Calculated properties

[r²SCAN] Cd5ZnO6 (space group C2/m): B_0 = 152 GPa
[r²SCAN] BaLa2Mg3 (space group P4/mmm): worst-axis ρ_0λ = 27.6 ×10⁻¹⁶ Ω m²
[r²SCAN] Pd8Pt2Sn (space group C2/m): C46 = -4.1 GPa
[r²SCAN] Ca2Ru2O7 (space group Fd-3m): average spin moment m_s per Ru site including the moments it induces = 2.51 μB